First-principles data

Ba$_{2}$Ge$_{4}$NiPtRu$_{2}$ (P$\bar{4}$m2), +2.25% (001) biaxial strain; HSE06; theoretical energy band gap: 0.0 eV